Calculations on TbPtIn in P-62m with r2SCAN yield a ΔEf of -1.1 eV per atom. With r2SCAN+rVV10, we obtain for Ca2TeCl2 in P-3m1 a ΔEf of -2.4 eV per atom. With r2SCANh, we obtain for MgHgGe2P4 in I-4 a ΔEf of -0.2 eV per atom. Calculations on Cd3Te2Se in Cc with r2SCAN yield a ΔEf of -0.6 eV per atom. Calculations on TlHf3S6 in P-3m1 with r2SCAN yield a ΔEf of -1.6 eV per atom. With r2SCANh, we obtain for AgPS in Pnma a ΔEf of -0.2 eV per atom. Calculations on La5N4H in C2/m with r2SCAN+rVV10 yield a ΔEf of -1.4 eV per atom. Calculations on Hf2Te in C2/m with r2SCAN+rVV10 yield a ΔEf of -0.6 eV per atom. Calculations on PbGeO3 in R-3 with r2SCAN yield a ΔEf of -1.6 eV per atom. Calculations on t-ZrO2 with r2SCAN+rVV10 yield a ΔEf of -3.8 eV per atom. When ZrO2 (monoclinic, P21/c) is measured, the formation enthalpy is -1100 kJ/mol (298 K). With r2SCAN, we obtain for Ti3SiO8 in I-42m a ΔEf of -3.1 eV per atom. Calculations on TbFe3B2 in P6/mmm with r2SCAN yield a ΔEf of -0.2 eV per atom. Calculations on olivine Cd2GeO4 with r2SCAN+rVV10 yield a ΔEf of -1.6 eV per atom. With r2SCAN+U, we obtain for MgV4O10 in Amm2 a ΔEf of -2.4 eV per atom. Calculations on GdCuSi2 in Cmcm with r2SCAN yield a ΔEf of -0.6 eV per atom. With r2SCAN+rVV10, we obtain for KCuSe in P63/mmc a ΔEf of -0.8 eV per atom. With r2SCAN, we obtain for ThHfN2 in I41/amd a ΔEf of -1.6 eV per atom. With r2SCAN, we obtain for Ba3Ge2N2 in P21/m a ΔEf of -0.8 eV per atom. With r2SCAN, we obtain for ScNiIrSi3 in I4/mmm a ΔEf of -0.7 eV per atom. Calculations on CuZn5 in P-62m with r2SCAN+rVV10 yield a ΔEf of -0.1 eV per atom. With PBE0, we obtain for Mg2TaN3 in Cmc21 a ΔEf of -1.1 eV per atom. Calculations on TaVC in P2/m with r2SCAN+rVV10 yield a ΔEf of -0.6 eV per atom. With HSE06, we obtain for W3Sb2O12 in P21/c a ΔEf of -1.8 eV per atom. Calculations on Ag2MgO4 in I41/amd with r2SCAN+U yield a ΔEf of -0.9 eV per atom.